Computed values

We ran PBE on a (010) slab of FeB-type HfSi (7.6 Å slab) and found that its work function is 3.60 eV.

When a (11-20) slab of GaZnPtSr (R3m, No. 160) (4.4 Å slab) is calculated with r2SCAN+SOC, the work function is 2.88 eV.

When the (110) surface of VPtSi (F-43m) (4.1 Å film) is calculated with RPBE, the work function is 4.21 eV.

We ran PBE on a (11-20) slab of TaTiSi2 (P-6m2, No. 187) (7.3 Å slab) and found that its work function is 3.20 eV.

When the (111) surface of AuGa2 (Fm-3m) (10.5 Å film) is calculated with PBE, the work function is 4.27 eV.

When a slab cut parallel to the (100) plane of SnAg3 (roughly 7 angstroms thick) is calculated with WC, the work function is 4.53 eV.

We ran PBE on a slab cut parallel to the (311) plane of Pd (ca. 10 Å thick, outermost palladium exchanged for copper) and found that its work function is 4.84 eV.

When chlorine at the sulfur position (next to 1 Nb and 2 W) in a sheet of W2NbS6 (substitution level 1/30) is calculated with r2SCAN+D3(BJ) (remark: doubtful), the work function is 5.89 eV.